Computed values

Calculations on an indium–silicon defect pair (In_Hf–Si_Hf) in monoclinic hafnium oxide (P2_1/c) with HSE06 hybrid DFT (remark: the host may rearrange around In_Hf–Si_Hf(+2)) yield a defect magnetic moment μ in the q = +2 state of 3 μB.
With HSE06 hybrid DFT, we obtain for a carbon–nitrogen defect pair (C_O–N_O) in monoclinic gallium oxide (remark: C_O–N_O(+4) may not be converged; the host may rearrange around C_O–N_O(+4)) a defect magnetic moment μ in the q = +4 state of 1 μB.